Calculated properties

Calculations on Cs2AgAuTe2 (space group P-6m2) (-0.5% uniaxial strain along [0001]) with r2SCAN50 yield a calculated smallest direct gap of 2.659 eV, an energy relative to the unstrained cell of 0.096 meV/atom and a uniaxial stress, positive in tension of -0.166 GPa.